Simulation summary

Na₄UO₅ [I4/m, no. 87], under uniaxial strain of +2.25% in the [001] direction; MGGAC; calculated energy band gap: 2.24 eV
C₂₀H₁₀F₈O₄ [P1̄, no. 2]; TASK; calculated energy band gap: 2.83 eV
CdGeGa2O5 [P3m1]; revM11; calculated energy band gap: 6.66 eV
Co₂Pd₂Ni₃ [Imm2, no. 44]; HSE06 hybrid DFT; calculated energy band gap: 0.00 eV
Fe₃CoSi₄ [R3, no. 146]; HSE06 hybrid DFT; calculated energy band gap: 0.00 eV
C₃H₆N₈ [P1̄, no. 2], 1.5 GPa; HSE06+D3(BJ); calculated energy band gap: 5.22 eV
Hf₂ZrNi₄Si₄ [Immm, no. 71], under uniaxial strain of +1% in the [001] direction; HSE06 hybrid DFT; calculated energy band gap: 0.00 eV
Fe₂Ga [P3̄m1, no. 164]; r2SCAN meta-GGA; calculated energy band gap: 0.00 eV
GeHBr₃ [P6₃, no. 173]; r2SCAN+D3(BJ); calculated energy band gap: 3.85 eV
BaSrInSbO₆ [F4̄3m, no. 216]; HSE06 hybrid DFT; calculated energy band gap: 2.82 eV
ThPb [Pm3̄m, no. 221]; GGA-PBEsol; calculated energy band gap: 0.00 eV
CS₂ [R3̄c, no. 167]; rev-vdW-DF2; calculated energy band gap: 2.73 eV
CuC2N3 [Cmcm], +2% uniaxial strain along [001], other dimensions held; rev-vdW-DF2; calculated energy band gap: 2.07 eV
FeS₂I [C2/m, no. 12], +4.5% biaxial strain in (001), no Poisson relaxation; GAM; calculated energy band gap: 0.00 eV
Hg₂Mg₃S₄Se [I4̄m2, no. 119]; HSE06 hybrid DFT; calculated energy band gap: 2.34 eV
WMo3SSe7 [P3m1]; HSE06 hybrid DFT; calculated energy band gap: 1.01 eV
CdSnGePAs [P1, no. 1]; SOGGA; calculated energy band gap: 0.00 eV
Sc2O3 [Pbcn]; GGA-PBEsol; calculated energy band gap: 3.61 eV; vs experimental value: Sc2O3 (cubic, Ia-3): band gap 6.0 eV
C12H12Cl4N2Ni [P-1]; GGA-PBEsol; calculated energy band gap: 0.57 eV
C₁₅H₁₀Te₂ [P1̄, no. 2]; rVV10; calculated energy band gap: 0.32 eV
Rb₂SnClBr₅ [I4mm, no. 107]; DD-RSH-CAM; calculated energy band gap: 4.16 eV
Rb₂GeBr₃Cl₂I [Cm, no. 8], Cm ordered phase, 50% dissimilar pairs; HSE06 hybrid DFT; calculated energy band gap: 1.36 eV
Cs3RbOI2 [Immm], +2% biaxial strain in the (001) plane; PBE0; calculated energy band gap: 2.74 eV
In₂SbSe [R3̄m, no. 166]; BEEF-vdW; calculated energy band gap: 0.00 eV